| formula | space group | theory | result | measured |
|---|---|---|---|---|
| Be3(BO3)(CO3)(OH) | P2_1 | hybrid DFT (HSE06) | elastic modulus E at the HSE06 level 113 GPa; shear modulus (HSE06) 45 GPa; HSE06 bulk modulus 76 GPa; E/ρ 59.1 GPa cm³/g | - |
| Al4GeO8 | P2_1/c | hybrid DFT (HSE06) | elastic modulus E at the HSE06 level 397 GPa; shear modulus (HSE06) 160 GPa; bulk modulus B 254 GPa | - |
| scandium vanadium oxide (Sc4V2O9) | P-3c1 | hybrid DFT (HSE06) | elastic modulus E at the HSE06 level 201 GPa; shear modulus μ 75 GPa; bulk modulus B 201 GPa; smallest directional shear modulus 57.3 GPa | - |
| Ac4Ni3Pt2Hf5Ge4As2F10 | R3m | hybrid DFT (HSE06) | elastic modulus E at the HSE06 level 144 GPa; shear modulus (HSE06) 55 GPa; HSE06 bulk modulus 123 GPa; characteristic acoustic impedance 43.6 MRayl | - |
| MnAl(AsO4)2 | P2_12_12 | hybrid DFT (HSE06) | elastic modulus E at the HSE06 level 45 GPa; shear modulus μ 20.4 GPa; HSE06 bulk modulus 18 GPa; Poisson ratio of the polycrystal 0.092 | - |
| Lu2AlCr6N9 | R-3 | hybrid DFT (HSE06) | elastic modulus E at the HSE06 level 447 GPa; shear modulus μ 186.9 GPa; HSE06 bulk modulus 245 GPa | - |
| NaBaOsReO6 | F-43m | hybrid DFT (HSE06) | elastic modulus E at the HSE06 level 268 GPa; shear modulus (HSE06) 104 GPa; bulk modulus B 210 GPa | - |
| SiO2 | Ia-3d | hybrid DFT (HSE06) | elastic modulus E at the HSE06 level 102 GPa; shear modulus (HSE06) 38 GPa; bulk modulus B 102 GPa | SiO2 (amorphous, fused silica): Young's modulus = 72 GPa (fibre), bulk modulus = 38 GPa; SiO2 (amorphous, vitreous): shear modulus = 31 GPa (298 K) |